formula & case & method & remark & change in the ferromagnetic slab's spin moment on coating [μB per molecule] \\
\hline
bare Co(0001) surface & ordered monolayer of the alcohol C10H5F17O (R-OH → RO* + ½ H2, R = 1H,1H,2H,2H-perfluorodecyl), grafting density 2.72 molecules/nm², 1 per simulation cell & r²SCAN+rVV10 on rev-vdW-DF2 geometries & not checked against measurements; uncertain by about 0.2 μB & 0.7 \\
bare Ni(111) surface & ordered monolayer of the carboxylic acid C9H18O2 (R-COOH → RCOO* + ½ H2, R = octyl), grafting density 5.5 molecules/nm², 2 per simulation cell & rev-vdW-DF2 & not checked against measurements; uncertain by about 0.2 μB & 0.2 \\